DFT results

Formula, Space group, System, Functional, Remark, Result
Sr₂CaHf₃O₉, #123, -, DFT (r2SCAN), -, mass per unit volume 7.154 g/cc; mean nearest-neighbour (NN) spacing 2.218 Å; a-axis lattice constant 4.106 Å; lattice constant c 12.32 Å; mean distance d_avg of the 6 nearest atoms from the Hf site 2.053 Å
Mo6PtAl, Pm-3, -3% uniaxial strain along [110], EAM (force field), -, average volume per atom 16.0 Å^3/atom
Ga₂AlAs₃, #119, [110] axis strained uniaxially by +1%, DFT-PBE, without LO-TO splitting, highest-frequency Γ mode without LO–TO splitting 361 cm^-1
TaCoCr, #156, -, DFT-PBE, -, average volume per atom 14.0 Å^3/atom